Calculated properties

Q: What does r2SCAN with independent particles and HSE06's gap, where absorption reaches 1 per μm give for CaCdPI (#186) (gap: HSE06, wavelength: 589, thickness: 500)?
A: The absorption onset (α = 1 μm⁻¹) is 2.28 eV.

Q: What does r2SCAN+rVV10 with independent particles and HSE06's gap, where absorption reaches 1 per μm give for KBa$_2$NbS$_4$F$_2$ (#2) (remark: by direct transitions alone, 0.24 eV above the indirect gap)?
A: The absorption onset (α = 1 μm⁻¹) is 3.44 eV.

Q: What does r2SCAN with independent particles and HSE06's gap, where absorption reaches 1 per μm give for Li2CaTe2 (P-3m1) (remark: by direct transitions alone, 0.76 eV above the indirect gap)?
A: The absorption onset (α = 1 μm⁻¹) is 3.95 eV.

Q: What does r2SCAN+rVV10 with independent particles and r2SCAN+rVV10's gap, where absorption reaches 1 per μm give for RbMgAs (#129) (remark: by direct transitions alone, 0.14 eV above the indirect gap)?
A: The absorption onset (α = 1 μm⁻¹) is 1.79 eV.